Computed values

DFT-r2SCAN gives the (110) surface of LaIr2B2C (I4/mmm) (ending in half a plane of Ir over LaB2C) a surface energy of 1.65 J m⁻². r²SCAN+rVV10 gives a chalcopyrite-ordered AsGa₂Sb(110) slab (Ga termination above SbAs) a surface energy of 0.76 J m⁻². r²SCAN+rVV10 gives the (001) surface of orthorhombic CsCaI3 (Pnma) (ending in 2 I over I) an offset of occupied surface levels above the VB edge of 0.34 eV and an average surface stress (fxx + fyy)/2 (positive in tension) of 0.1 N/m. DFT-r2SCAN predicts that a SSeZn₂(100) slab (P4̄m2, No. 115) (ZnSe termination above ZnS, from the bulk band edges) has an E_vac − E_VBM of 6.12 eV.